r²SCAN predicts that the (10-11) surface plane of Ca3AuAl3Si2 in P-62m (top layer a half-occupied layer of Al, then Ca) has a work function of 3.00 eV.